Task: estimate the DFT (PBEsol) result for La2NiZn (Amm2) (+3% biaxial strain in the (001) plane) (remark: without LO-TO splitting).
Answer: top zone-centre optical mode 168 cm^-1

Q: What does DSH give for Au3VSe4 (P-43m)?
A: The calculated bandgap energy is 1.5 eV.

Q: What does HSE06 hybrid DFT give for MgZnSe$_2$ (P$\bar{4}$m2) (+2.25% (001) biaxial strain, out-of-plane dimension fixed)?
A: The calculated bandgap energy is 2.7 eV.

Task: estimate the r2SCAN+D3(BJ) result for Sn$_3$S$_2$Se$_4$ (P3m1).
Answer: directionally averaged hole effective mass (harmonic mean) 0.604 m_0

Q: What does HSE06 hybrid DFT give for SnCdS$_2$ (R$\bar{3}$m) (remark: without LO-TO splitting)?
A: The top zone-centre optical mode is 247 cm^-1.

Task: estimate the HSE12+SOC result for Ti$_6$HfNb$_2$In$_3$ (Cmmm) (+2.4% (001) biaxial strain, out-of-plane dimension fixed).
Answer: calculated bandgap energy 0.0 eV

Task: estimate the PET-OMat-S (machine-learned potential) result for BaMg$_6$Al$_2$ (P4/mmm).
Answer: compression modulus 35 GPa

Q: What does r2SCAN meta-GGA give for SrMgHgN$_2$ (I4mm)?
A: The E$_f$ is -0.2 eV per atom.

Q: What does DFT-LDA give for TiSn$_2$O$_6$ (P$\bar{3}$1m)?
A: The volume per atom is 11 Å³/atom.

Q: What does DFT (PBEsol) give for BeSeO$_4$ (I$\bar{4}$)?
A: The frequency of the lowest Γ-point optical mode (negative values denote imaginary frequencies) is 167.0 cm^-1, the average high-frequency dielectric constant is 2.826, the lattice thermal conductivity at room temperature, averaged over x, y and z is 16.69 W/m-K, the κ$_L$ (⊥ c, 300 K) is 18.06 W/m-K, the lattice thermal conductivity κ$_L$ along c at room temperature is 13.94 W/m-K and the isotopically pure lattice thermal conductivity κ$_{pure}$ at room temperature, averaged over x, y and z is 16.95 W/m-K.

Task: estimate the PET-MAD-S 1.6 (machine-learned potential) result for Rb$_2$MgCdF$_6$ (Fm$\bar{3}$m) (remark: without LO-TO splitting).
Answer: top zone-centre optical mode 490 cm^-1

Task: estimate the DFT (PBEsol) result for MgV$_2$S$_4$O$_2$ (Cm).
Answer: E$_f$ -1.3 eV per atom

Task: estimate the PET-OMat-S (machine-learned potential) result for NbWSiP (Imm2) (remark: without LO-TO splitting).
Answer: top zone-centre optical mode 397 cm^-1

Q: What does r2SCAN+D3(BJ) give for Mg$_2$SCl$_2$ (P$\bar{3}$m1)?
A: The conduction-band effective mass is 0.49 m_0.

Task: estimate the r2SCAN meta-GGA result for TiVAl2 (I4/mmm).
Answer: intrinsic resistivity at 300 K 19 μΩ-cm

Q: What does rMS-RPBEl give for NbGaF$_6$ (P312) ((0001) in-plane biaxial strain of -0.8%)?
A: The volume per atom is 21 Å³/atom.